Computed values

[binary-encounter-Bethe (BEB) theory on G0W0 levels//ωB97X-D3(BJ)] gaseous SeOCl2, name: dichlorooxoselenium (remark: not checked against measurements): electron energy at the ionization cross section maximum = 74 eV
[binary-encounter-Bethe (BEB) theory on G0W0 levels//ωB97X-D3(BJ)] gaseous CF3CF2CHF2, name: 1,1,1,2,2,3,3-heptafluoropropane (remark: not checked against measurements): electron energy at the ionization cross section maximum = 118 eV
[binary-encounter-Bethe (BEB) theory on G0W0 levels//ωB97X-D3(BJ)] gaseous GeH(NH2), name: amidohydridogermanium (remark: not checked against measurements): electron energy at the ionization cross section maximum = 61 eV
[binary-encounter-Bethe (BEB) theory on Hartree-Fock orbitals with an ωB97M-V threshold] gaseous As(NEt2)2(OH), name: bis(diethylamino)(hydroxy)arsine (remark: not checked against measurements): electron energy at the ionization cross section maximum = 77 eV
[binary-encounter-Bethe (BEB) theory on G0W0 levels//ωB97X-D3(BJ)] gaseous AsH(SiH3), name: hydrido(silyl)arsenic (remark: not checked against measurements): electron energy at the ionization cross section maximum = 55 eV
[binary-encounter-Bethe (BEB) theory on G0W0 levels//ωB97X-D3(BJ)] gaseous TeOBr, name: bromooxotellurium (remark: not checked against measurements): electron energy at the ionization cross section maximum = 66 eV
[binary-encounter-Bethe (BEB) theory on G0W0 levels//ωB97X-D3(BJ)] gaseous BF(OH2), name: aquafluoroboron (remark: not checked against measurements): electron energy at the ionization cross section maximum = 90 eV
[binary-encounter-Bethe (BEB) theory on G0W0 levels//ωB97X-D3(BJ)] gaseous In(O2CH)2, name: bis(formato)indium (remark: not checked against measurements): electron energy at the ionization cross section maximum = 94 eV
[binary-encounter-Bethe (BEB) theory on G0W0 levels//ωB97X-D3(BJ)] gaseous SnH(vinyl), name: hydrido(vinyl)tin (remark: not checked against measurements): electron energy at the ionization cross section maximum = 58 eV
[binary-encounter-Bethe (BEB) theory on G0W0 levels//ωB97X-D3(BJ)] gaseous SeH(hmds), name: (bis(trimethylsilyl)amido)hydridoselenium (remark: not checked against measurements): electron energy at the ionization cross section maximum = 67 eV
[binary-encounter-Bethe (BEB) theory on Hartree-Fock orbitals with an ωB97M-V threshold] gaseous MgCp(OSiMe3), name: (cyclopentadienyl)(trimethylsiloxo)magnesium (remark: not checked against measurements): electron energy at the ionization cross section maximum = 73 eV
[binary-encounter-Bethe (BEB) theory on G0W0 levels//ωB97X-D3(BJ)] gaseous Si(SiMe3)F3, name: trifluoro(trimethylsilyl)silane (remark: not checked against measurements): electron energy at the ionization cross section maximum = 82 eV
[binary-encounter-Bethe (BEB) theory on G0W0 levels//ωB97X-D3(BJ)] gaseous SiF3(hfac), name: trifluoro(hexafluoroacetylacetonato)silane (remark: not checked against measurements): electron energy at the ionization cross section maximum = 111 eV
[binary-encounter-Bethe (BEB) theory on Hartree-Fock orbitals with an ωB97M-V threshold] gaseous Se(tBu)2, name: bis(tert-butyl)selenium (remark: not checked against measurements): electron energy at the ionization cross section maximum = 71 eV
[binary-encounter-Bethe (BEB) theory on G0W0 levels//ωB97X-D3(BJ)] gaseous SiF2Cl2, name: dichlorodifluorosilane (remark: not checked against measurements): electron energy at the ionization cross section maximum = 86 eV
[binary-encounter-Bethe (BEB) theory on G0W0 levels//ωB97X-D3(BJ)] gaseous GeH3(OH), name: hydroxygermane (remark: not checked against measurements): electron energy at the ionization cross section maximum = 74 eV
[binary-encounter-Bethe (BEB) theory on G0W0 levels//ωB97X-D3(BJ)] gaseous TeO3, name: tellurium trioxide (remark: not checked against measurements): electron energy at the ionization cross section maximum = 88 eV
[binary-encounter-Bethe (BEB) theory on G0W0 levels//ωB97X-D3(BJ)] gaseous GeCl3(NH2), name: aminotrichlorogermane (remark: not checked against measurements): electron energy at the ionization cross section maximum = 70 eV
[binary-encounter-Bethe (BEB) theory on G0W0 levels//ωB97X-D3(BJ)] gaseous BiPh2, name: diphenylbismuth (remark: not checked against measurements): electron energy at the ionization cross section maximum = 66 eV
[binary-encounter-Bethe (BEB) theory on G0W0 levels//ωB97X-D3(BJ)] gaseous InBr3(C2H4), name: tribromo(ethylene)indium (remark: not checked against measurements): electron energy at the ionization cross section maximum = 66 eV
[binary-encounter-Bethe (BEB) theory on Hartree-Fock orbitals with an ωB97M-V threshold] gaseous BMe2(OPh), name: dimethyl(phenoxy)borane (remark: not checked against measurements): electron energy at the ionization cross section maximum = 77 eV